DFT results

Formula, Space group, Case, Theory, Remark, Result
monoclinic ordered Sc0.125Al0.875N, "Cm, #8", "substitutional Fe on the Al site (FeAl), ordered compound, not a random alloy, Wyckoff site 2a, 4 × N at d_avg = 1.91 Å", r²SCAN with HSE06 band edges, this method missed its lab check, q_min (lowest stable charge state) -2 e
"substrate-free HfO2 film with a thickness of 4 cation layers, cut parallel to the (110) plane of the polar Pca21 crystal", -, "polar c axis, bare surfaces", r²SCAN+rVV10, not checked against measurements, average bond length d_avg in cation layer 1 from the surface (mean of both sides of the slab) 2.060 Å; average bond length d_avg in cation layer 2 from the surface (mean of both sides of the slab) 2.120 Å